Computed values

[r²SCAN+rVV10] clean InP(110) surface after uptake of 4.1 Br atoms/nm², 1.47 nm² cell (remark: a rebuilt layer, which a real surface needn't reach; from a provisional projection): mean Br-In ICOHP for added Br bonded to 1 In = -4.82 eV, mean bromine–indium bond order (ICOBI) for added bromine bound to 1 In = 0.80